DFT results

ScMg2N (space group No. 166); HSE (remark: without LO-TO splitting); top optical phonon 487 cm⁻¹
cubic Laves phase Ni2La; GGA-PBEsol (remark: without LO-TO splitting); top optical phonon 233 cm⁻¹
Ni7Ru3 (space group No. 12); MACE-MPA-0 (machine-learned potential) (remark: without LO-TO splitting); top optical phonon 220 cm⁻¹
PbV4SiN2 (space group No. 10); r²SCAN (remark: without LO-TO splitting); top optical phonon 698 cm⁻¹
CaSF (space group No. 12); AM05 (remark: without LO-TO splitting); top optical phonon 527 cm⁻¹
Zn4RuY (space group No. 216); PET-OMAD-S (machine-learned potential) (remark: without LO-TO splitting); top optical phonon 308 cm⁻¹
Ba2C2I (space group No. 15); SevenNet-0 (machine-learned potential) (remark: doubtful: it relaxed to a cell whose proportions differ from the given one's by over 8%; without LO-TO splitting); top optical phonon 1703 cm⁻¹
GaHg2PtGd4 (space group No. 47), uniaxial strain ε = -1.5% along [010]; GGA-PBEsol (remark: without LO-TO splitting); top optical phonon 149 cm⁻¹